{"formula": "CCCHC(O)CO(ads) on Rh(100)", "xc": "rev-vdW-DF2", "d_min(C–Rh), adsorbate C to surface Rh [Å]": 1.95, "d_min(O–Rh), adsorbate O to surface Rh [Å]": 2.04, "maximum C–C bond distance in the adsorbate [Å]": 1.51, "internal C-H bond length of the adsorbate [Å]": 1.10, "largest C-O bond length inside the adsorbate [Å]": 1.30}